Simulation summary

Within the Boltzmann equation for a metal (on r2SCAN's electron-phonon coupling, with PBEsol's spin-orbit correction), Ir1 O1 Sc3 (space group No. 63) is found to have an electron mean free path λ at 300 K (r2SCAN, with any SOC correction) of 3.0 nm, an electron-phonon resistivity ρ$_{e}$-ph at T = 300 K of 102.63 uOhm cm, a ρ(300 K) for 8 nm × 8 nm wire (r2SCAN, SOC-corrected where applicable) of 92.9 uOhm cm, an electron Drude lifetime τ$_{D}$ at T = 300 K from r2SCAN, with spin–orbit correction if any of 11.5 fs, a resistivity anisotropy ρ$_{max}$/ρ$_{min}$ (r2SCAN, with any spin-orbit correction) of 2.16 and a r2SCAN electron-phonon resistivity at 300 K in the lowest-resistivity direction, including any SOC correction of 73.84 uOhm cm.
Within rev-vdW-DF2, Ta2 Te1 (space group No. 129) is found to have a volume of 21.6 A^3/atom.
MgZnO2 (space group P3m1) was studied in Boltzmann equation in r2SCAN, where its relative coherence contribution to the lattice thermal conductivity at 300 K (BTE, r2SCAN) equals 0.24 %, its κ$_{L}$,max/κ$_{L}$,min at 300 K (r2SCAN, BTE) equals 1.42, its smallest eigenvalue of the κ$_{L}$ tensor at 300 K (r2SCAN-BTE) equals 36.08 W m-1 K-1, its mean ratio of phonon line width to phonon frequency at 300 K (DFT-BTE, r2SCAN) equals 0.86 % and its average lattice thermal conductivity at 300 K from the Boltzmann transport equation with r2SCAN equals 46.24 W m-1 K-1.
Within HSE06 hybrid DFT, Al4 O8 Pb1 (space group No. 12) is found to have a calculated direct band gap of 4.10 eV, a crystal density of 5.21 g cm⁻³ and an energy above the convex hull of competing phases of 63 meV atom⁻¹.
Within r2SCAN's bands fitted to HSE06's (with spin-orbit coupling), Bi2 Mg1 Te4 (space group No. 166) is found to have an energy gap E$_{g}$ of the band structure used, at the HSE06+SOC level of 0.19 eV.
O6 Sn1 Ti2 (space group No. 162) was studied in r2SCAN+rVV10, where its crystal density equals 5.36 g cm⁻³, its energy above the convex hull of competing phases equals 39 meV atom⁻¹ and its E$_{coh}$ equals 6.24 eV per atom.
ZnBeSe2 (space group I-42d) was studied in HSEsol, of the electrons alone, at long wavelengths, where its birefringence Δn equals 0.028 and its index of refraction (n) equals 2.433.
iron(III) niobate (FeNbO$_{4}$) (space group No. 12) was studied in r2SCAN+U, where its net magnetic moment μ equals 0.00 μB/atom.
Within r2SCAN+rVV10, Cd1 In4 Sb4 Se1(11$\bar{2}$3) surface (space group No. 160) is found to have an E$_{surf}$ of 0.62 J/m^2.
ordered Mg$_{0.2}$Zn$_{0.8}$O (space group No. 156) was studied in r2SCAN meta-GGA, where its crystal density equals 5.14 g cm⁻³, its energy above the convex hull of competing phases equals 22 meV atom⁻¹ and its E$_{coh}$ equals 4.06 eV per atom.
SrCa(O2)2 (space group C2) (temperature: 600, bands: hse06, doping: 19) was studied in Boltzmann transport with scattering in proportion to the density of states (r2SCAN's bands fitted to HSE06's, with spin-orbit coupling), where its Seebeck coefficient at 600 K and an electron concentration of 10¹⁹ cm⁻³ (scattering rate proportional to the DOS) equals -457 μV K⁻¹ and its Seebeck coefficient at 600 K and a hole concentration of 10¹⁹ cm⁻³ (scattering rate proportional to the DOS) equals 428 μV K⁻¹.
Li5ReN4 (space group Pmmn) was studied in HSE06 hybrid DFT, where its calculated direct band gap equals 4.09 eV.